{"compound": "reduced-density amorphous InGaZnO₄ (ρ = 5.53 g cm⁻³)", "system": "In atom (neighbours O at 2.05, 2.06, 2.11, 2.18 and 2.49 Å; nearest metal Ga at 3.01 Å; 4.38 Å from the defect) at an O vacancy (charge +1; the missing O was bonded to 2 In and 1 Ga; nearest metals In at 2.0 Å, In at 2.2 Å, Ga at 2.8 Å, Zn at 3.8 Å and Zn at 4.0 Å)", "method": "r2SCAN", "remark": "a learned potential made the glass; this form is never the stable one in HSE06", "atomic s spin population ρs in the PAW sphere [electrons]": 0.003, "np↑ − np↓ within the atomic PAW sphere [electrons]": -0.001, "nd↑ − nd↓ in the atom's PAW sphere [electrons]": 0.001}
{"compound": "MeCHO adsorbed on amorphous SiO2 with 2.1 OSiMe3 and 2.1 OH per nm²", "system": "0.69 intact molecules per nm²", "method": "r2SCAN+rVV10", "remark": "distant slab atoms move, so it may depend on the cell's size; one small patch, and a learned potential made the glass; the surface is metastable, as it has a lower form; at best metastable, as a reacted form is lower in r2SCAN+rVV10", "shortest donor-H-to-acceptor distance in O-H···O hydrogen bonds from the surface [Å]": 1.71, "largest C-O bond length change, adsorbed minus free molecule [Å]": 0.012, "largest-magnitude change in C-C bond length on adsorption (signed) [Å]": -0.009, "largest C-H bond length change, adsorbed minus free molecule [Å]": -0.009}